{"compound": "Lu₂PdCu", "space_group": "Pmc2₁, #26", "method": "DFT (PBEsol)", "bulk modulus K [GPa]": 94}
{"compound": "(0 0 1) Hf₂CrN₃ surface", "space_group": "Immm, #71", "system": "4.6 Å thick film", "method": "hybrid DFT (HSE06)", "remark": "doubtful", "DOS within ~0.2 eV of E_F [states/eV per atom]": 0.265, "spin polarization near E_F [%]": 54.91}